Simulation summary

Compound	Space group	System	Method	Remark	Result	experimental value
Ti4GaGe7	C2	Al substituting for Ge (site 1 of 5), 1 in 28	GGA-PBEsol	-	substitution energy 0.12 eV	-
Pd3Mg	Fmmm	-	GGA-PBEsol	-	bulk modulus 152 GPa	-
Pd4NiPt4	I4/mmm	-	r2SCAN meta-GGA	-	net magnetic moment 0.46 μB/atom	-
B2 ScPt	Pm-3m	(110) surface, 13.8 Å film	rev-vdW-DF2	-	density of states within about 0.2 eV of the Fermi level 0.630 states/eV per atom	-
V₆IrAu	Pm3̄	-	PET-OMat-S (machine-learned potential)	-	shear modulus (Hill average) 91.43 GPa; Young's modulus (Hill average) 238.7 GPa; elastic constant C11 379.3 GPa; elastic constant C12 117.3 GPa; elastic constant C44 71.63 GPa; Poisson's ratio (Hill average) 0.305	-
HfNbMo2N4	P3m1	neutral Nb-on-Hf antisite, 32-atom cell, from the pure elements	r2SCAN+SOC	doubtful: it includes the strain energy of another functional's geometry	formation energy 0.66 eV	-
ordered Hf₀.₅Zr₀.₅SnS₄	C2/m	neutral V_S center (next to 2 Sn and 1 Zr), 24 atoms per supercell, pure elements as reference	GGA-PBEsol	-	formation energy 1.29 eV	-
Ti2SnN	R3m	-	MS-B86bl	doubtful: it includes the strain energy of another functional's geometry	formation energy -1.04 eV/atom	-
ordered PbSe₀.₅Te₀.₅ (110)	Pmn2₁	slab thickness = 12.6 Å	HSE06 hybrid DFT	-	ionization energy 4.87 eV	-
GaAl₅P₄As₂	P3m1	Zn_Al center (site 1 of 5), Zn doping level: 5%	MN15	-	calculated gap between filled and empty levels 0.000 eV	-
CdSnBi₂ (110)	I4̄2d	slab thickness = 4.7 Å	HSE06 hybrid DFT	-	calculated smallest direct gap 0.961 eV	-
MgSe₂ (001)	C2/m	slab thickness = 9.7 Å	HISS+SOC	doubtful: it includes the strain energy of another functional's geometry	surface energy 0.57 J/m2	-
15R-ZnS (112̄0)	-	slab thickness = 3.8 Å	DFT-LDA	-	electron affinity 3.21 eV	ZnS (zincblende, F-43m): electron affinity = 3.9 eV
Fe7Ir	I4/mmm	(100) surface, 8.0 Å film	r2SCAN+rVV10	doubtful	spin polarisation near the Fermi level -70.53 %	-
Ba₂In₂O₅ (001)	C2/m	slab thickness = 17.8 Å	SCAN+rVV10	-	ionization energy 5.00 eV	-
Sc2AuAl3	P63/mmc	-	PET-OMAD-S (machine-learned potential)	-	bulk modulus 95 GPa	-